DFT results

* Ba8Sc2Cr4Hf5V2As2O20 in P4/mmm: PBEsol shear modulus of elasticity 81 GPa, Young's modulus E 203 GPa
* YZr4O3N3I4 in Pmm2: r2SCAN+rVV10 shear modulus of elasticity 30 GPa, Young's modulus E 74 GPa